Calculated properties

We ran DFT (r2SCAN) on an O atom (bonded to 2 In and 1 Ga; 3.97 Å from the defect) at an O vacancy (charge 0; the missing O was bonded to 1 In, 1 Ga and 1 Zn; nearest metals In at 1.8 Å, Ga at 2.5 Å, Zn at 2.6 Å, Zn at 2.7 Å and In at 3.3 Å) in amorphous 3:2:1 indium-gallium-zinc oxide (remark: such values missed their lab check; a learned potential made the glass; it may ionize in a larger cell) and found that its C_Q(¹⁷O) is 3.70 MHz and its electric-field-gradient (EFG) asymmetry η is 0.30.
When an O atom (bonded to 2 In and 1 Ga; 3.18 Å from the defect) at an O vacancy holding two H (charge +2; as one H on metal and a hydroxyl; the missing O was bonded to 2 Ga; nearest metals Ga at 1.8 Å, Ga at 2.0 Å, Ga at 2.7 Å, In at 3.3 Å and In at 3.5 Å) in amorphous In-Ga oxide (In:Ga = 1:2) is calculated with LAK on r2SCAN geometries (remark: such values missed their lab check; a learned potential made the glass; the sign means little, as η is near 1), the C_Q(¹⁷O) is -4.31 MHz.
We ran HSE06 on r2SCAN geometries on an O atom (neighbours Ga at 1.85 Å (which has 4 O), Ga at 1.90 Å (4 O), Ga at 1.94 Å (3 O); 2.88 Å from the defect) at an O vacancy (charge 0; the missing O was bonded to 2 Ga and 1 Zn; nearest metals Ga at 1.6 Å, Ga at 1.7 Å, Zn at 2.6 Å, Ga at 3.0 Å and Ga at 3.3 Å) in amorphous Ga-Zn oxide (Ga:Zn = 5:1) (remark: such values missed their lab check; a learned potential made the glass) and found that its C_Q(¹⁷O) is 5.90 MHz and its electric-field-gradient (EFG) asymmetry η is 0.45.
We ran LAK on r2SCAN geometries on an O atom (bonded to 3 In; 3.08 Å from the defect) at an O vacancy (charge 0; the missing O was bonded to 2 In and 1 Ga; nearest metals In at 1.7 Å, Ga at 1.8 Å, In at 2.6 Å, Zn at 3.7 Å and Ga at 3.8 Å) in amorphous 10:1:1 indium-gallium-zinc oxide (remark: such values missed their lab check; a learned potential made the glass) and found that its C_Q(¹⁷O) is 4.99 MHz.
When an O atom (bonded to 1 Ga and 3 Zn; to 1 Ga and 2 Zn without the defect; 3.97 Å from the defect) at interstitial H (charge +1; as a hydroxyl; nearest metals Ga at 2.3 Å, Ga at 2.6 Å, Ga at 2.7 Å, Ga at 3.1 Å and Ga at 3.3 Å) in a-Ga-Zn-O (cation ratio Ga:Zn = 2:1) is calculated with HSE06 on r2SCAN geometries (remark: such values missed their lab check; a learned potential made the glass; includes a lasting rearrangement of the glass; the sign means little, as η is near 1), the C_Q(¹⁷O) is -3.48 MHz.
When an O atom (bonded to 2 In and 2 Ga; 3.28 Å from the defect) at an O vacancy (charge +2; the missing O was bonded to 3 Ga; nearest metals Ga at 1.9 Å, Ga at 1.9 Å, Ga at 2.0 Å, Ga at 3.5 Å and Ga at 3.6 Å) in a-In-Ga-O (cation ratio In:Ga = 1:5) is calculated with LAK on r2SCAN geometries (remark: such values missed their lab check; a learned potential made the glass), the C_Q(¹⁷O) is 1.12 MHz.
When an O atom (bonded to 2 In and 1 Ga; 3.40 Å from the defect) at interstitial H (charge +1; as a hydroxyl; nearest metals In at 2.5 Å, In at 2.6 Å, In at 2.8 Å, Ga at 2.8 Å and In at 3.1 Å) in a-In-Ga-O (cation ratio In:Ga = 2:1) is calculated with DFT (r2SCAN) (remark: such values missed their lab check; a learned potential made the glass), the C_Q(¹⁷O) is 4.81 MHz and the electric-field-gradient (EFG) asymmetry η is 0.25.
We ran LAK on r2SCAN geometries on an O atom (bonded to 3 Ga at 1.81 to 1.97 Å) in amorphous In-Ga-Zn oxide (In:Ga:Zn = 1:4:1) (defect-free, quenched sample 3) (remark: such values missed their lab check; a learned potential made the glass) and found that its C_Q(¹⁷O) is 3.37 MHz.
When an O atom (bonded to 1 In and 3 Zn; 3.60 Å from the defect) at an O vacancy with one H 4.2 Å away (charge -1; as H on metal; the missing O was bonded to 2 In and 2 Zn; the metals nearest to the vacant site are In at 1.6 Å, Zn at 2.0 Å, Zn at 2.5 Å, In at 3.1 Å and Zn at 3.3 Å) in a-In-Zn-O (cation ratio In:Zn = 1:2) is calculated with LAK on r2SCAN geometries (remark: such values missed their lab check; a learned potential made the glass; it may ionize in a larger cell; metals trap two of the electrons, and in HSE06 such forms are almost never as stable as charge +1; the sign means little, as η is near 1), the C_Q(¹⁷O) is 2.42 MHz.
When an O atom (bonded to 3 Ga; 3.01 Å from the defect) at an O vacancy holding one H (charge +1; as H on metal; the missing O was bonded to 2 In and 2 Ga; nearest metals Ga at 1.9 Å, Ga at 2.2 Å, In at 2.4 Å, In at 2.4 Å and Zn at 3.5 Å) in amorphous 2:3:1 indium-gallium-zinc oxide is calculated with DFT (r2SCAN) (remark: such values missed their lab check; a learned potential made the glass), the C_Q(¹⁷O) is 5.27 MHz and the electric-field-gradient (EFG) asymmetry η is 0.51.
When an O atom (bonded to 3 In and 1 Zn; 2.82 Å from the defect) at interstitial H (charge -1; as a hydroxyl; nearest metals Zn at 2.1 Å, Zn at 2.4 Å, In at 2.7 Å, In at 2.8 Å and In at 2.9 Å) in a-In-Zn-O (cation ratio In:Zn = 2:1) is calculated with LAK on r2SCAN geometries (remark: such values missed their lab check; a learned potential made the glass; it may ionize in a larger cell; metals trap two of the electrons, and in HSE06 such forms are almost never as stable as charge +1), the C_Q(¹⁷O) is -2.01 MHz.
We ran LAK on r2SCAN geometries on an O atom (bonded to 4 In; 3.13 Å from the defect) at an O vacancy (charge 0; the missing O was bonded to 2 In and 1 Ga; nearest metals In at 1.4 Å, Ga at 1.8 Å, In at 2.9 Å, In at 3.3 Å and Zn at 3.5 Å) in amorphous 3:1:1 indium-gallium-zinc oxide (remark: such values missed their lab check; a learned potential made the glass; includes a lasting rearrangement of the glass) and found that its C_Q(¹⁷O) is 2.28 MHz.
When an O atom (bonded to 3 In and 1 Zn at 1.98 to 2.24 Å) in a-In-Zn-O (cation ratio In:Zn = 1:1) (melt-quench model no. 6, without defects) is calculated with r2SCAN with semicore states (remark: such values missed their lab check; a learned potential made the glass), the C_Q(¹⁷O) is 2.44 MHz.
We ran LAK on r2SCAN geometries on an O atom (bonded to 4 Zn; 2.76 Å from the defect) at interstitial H (charge -1; as H on metal; nearest metals Zn at 1.6 Å, Zn at 1.7 Å, Zn at 2.4 Å, Zn at 2.5 Å and In at 3.1 Å) in a-In-Zn-O (cation ratio In:Zn = 1:5) (remark: such values missed their lab check; a learned potential made the glass; usually not the lowest form at this charge; the sign means little, as η is near 1) and found that its C_Q(¹⁷O) is 0.88 MHz.
When an O atom (bonded to 1 Ga and 2 Zn; 3.67 Å from the defect) at an O vacancy (charge +2; the missing O was bonded to 4 Zn; nearest metals Zn at 1.8 Å, Zn at 2.1 Å, Zn at 2.4 Å, Zn at 2.5 Å and Ga at 3.0 Å) in amorphous Ga-Zn oxide (Ga:Zn = 1:1) is calculated with DFT (r2SCAN) (remark: such values missed their lab check; a learned potential made the glass), the C_Q(¹⁷O) is 3.69 MHz and the electric-field-gradient (EFG) asymmetry η is 0.30.
When an O atom (bonded to 4 Zn; to 5 Zn without the defect; 3.02 Å from the defect) at an O vacancy with one H 2.6 Å away (charge -1; as H on metal; the missing O was bonded to 1 Ga and 2 Zn; the metals nearest to the vacant site are Zn at 1.4 Å, Zn at 1.5 Å, Zn at 1.8 Å, Ga at 2.5 Å and Zn at 2.9 Å) in amorphous Ga-Zn oxide (Ga:Zn = 1:5) is calculated with HSE06 on r2SCAN geometries (remark: such values missed their lab check; a learned potential made the glass; it may ionize in a larger cell; metals trap two of the electrons, and in HSE06 such forms are almost never as stable as charge +1; the sign means little, as η is near 1), the C_Q(¹⁷O) is -2.93 MHz.